Simulation summary

Q: What does GGA-PBEsol give for Cd at the In position (Cd_In) (next to 1 P and 3 Sb) in ordered InP0.5Sb0.5 (space group R3m) (substitution level 1/14)?
A: The lattice parameter along the a axis is 4.342 Å, the c-axis lattice parameter is 21.80 Å, the mean distance between the dopant and its 4 nearest neighbours is 2.678 Å and the ΔV/V (per-atom volumes) is -0.685 %.

Task: estimate the r²SCAN result for SnCs2GeBr3Cl3 (space group Pmmm) (remark: doubtful: it includes the strain energy of another functional's geometry).
Answer: ΔH_mix relative to Cs2SnGeBr6 (P4/mmm) and Cs2SnGeCl6 (P4/mmm) -2.829 meV/atom

Q: What does GGA-PBEsol give for a (001) film of ScAg2 (about 14 Å thick, with Au for the outermost Ag)?
A: The WF is 4.93 eV.

Q: What does MACE-MPA-0 (machine-learned potential) give for the (110) NiFeB surface (space group Fmmm) (film 3.6 angstroms in thickness)?
A: The γ_surf is 2.37 J/m^2.

Task: estimate the DFT-LDA result for Al4YLa3O12 (space group Im-3m) (remark: doubtful: it includes the strain energy of another functional's geometry).
Answer: formation energy from the elements -3.62 eV per atom

Q: What does GGA-PBEsol give for the (110) surface of γ-TiAl (space group P4/mmm) (7.9 Å film)?
A: The WF is 4.13 eV.

Q: What does GGA-PBEsol give for the (101) Ir2BaP2 surface (space group I4/mmm) (film 3.8 angstroms in thickness)?
A: The theoretical electronic band gap is 0.00 eV.

Task: estimate the MACE-MPA-0 (machine-learned potential) result for the (010) Sn2CuAu surface (space group Imm2) (film 5.3 angstroms in thickness).
Answer: γ_surf 0.75 J/m^2

Task: estimate the PW91 result for a sheet of WMoTe4.
Answer: E_vac − E_CBM 3.61 eV

Task: estimate the r²SCAN result for Mg substituting for Ga in β-GaAlO3 (space group C2/m) (25% Mg).
Answer: total spin moment ms of the cell 1 μB and largest on-site spin moment 0.173 μB

Task: estimate the GGA-PBEsol result for the (001) orthorhombic PdSi surface (film 12.2 angstroms in thickness).
Answer: WF 4.62 eV

Q: What does GGA-PBEsol give for Ag at the Cd position (Ag_Cd) (3-fold site) in Cd4KP3 (space group R-3m) (biaxial ε∥ = -3% on (0001), 25% Ag) (remark: doubtful)?
A: The total spin moment ms of the cell is 0.260 μB and the largest on-site spin moment is 0.066 μB.